Computed values

| formula | space group | case | method | remark | result |
|---|---|---|---|---|---|
| CoCdGe | #129 | - | r2SCAN | - | shear elastic modulus 34 GPa; Young modulus 92 GPa |
| (10-1) PtGe5As2 surface | #2 | - | r2SCAN+rVV10 | - | E_vac − E_F 4.65 eV |
| CaLu2ZrSeS5 | Cm | - | r2SCAN | - | volume per atom 25.3 A^3/atom |
| (001) Be2V2O7 surface | #2 | - | r2SCAN+rVV10 | - | semi-local DFT ionization potential (IP) 8.43 eV; EA (semi-local DFT) 6.68 eV |
| KNaGa2Ti4O12 | C2/c | - | r2SCAN+rVV10 | - | total magnetic moment per atom 0.00 μB/atom |
| Li2BiTaO6 | #146 | - | r2SCAN+rVV10 | - | volumetric mass density 7.63 g/cm^3; energy relative to the most stable decomposition products 31 meV/atom; atomisation energy per atom 5.26 eV/atom |
| Sc4SiN3 | #194 | - | r2SCAN | - | B_0 165 GPa |
| TaReO6 | P21 | - | r2SCAN | - | volumetric mass density 7.22 g/cm^3; energy relative to the most stable decomposition products 3 meV/atom; atomisation energy per atom 6.34 eV/atom |
| WP | P-6m2 | (10-11) surface | r2SCAN | on the W side of (10−11), with the saddle 0.13 eV below the gas | r2SCAN H2O(g) dissociative chemisorption barrier 0.00 eV |
| (101) Ti5C4N surface | #12 | - | the study of adsorption in BEEF-vdW (on RPBE's structures) | - | BEEF-vdW ensemble spread of the H* binding energy 0.11 eV |
| (001) Co7Ge surface | #12 | - | r2SCAN | - | γ_surf 1.59 J/m² |
| Li2Ru4Ga2Al3 | #139 | - | r2SCAN+rVV10 | - | shear elastic modulus 72 GPa; Young modulus 169 GPa |
| Mn2Al5 | #63 | - | r2SCAN | - | calculated bandgap energy 0.00 eV |
| (01-18) BaMgNi3O8 surface | #166 | NM calculation | r2SCAN+U | may be polar | γ_surf 1.35 J/m² |
| Li4CaSi2S2 | P-3m1 | - | r2SCAN | - | B_0 49 GPa |
| Pd2GaSn3 | #166 | - | r2SCAN | - | E_f -0.34 eV/atom |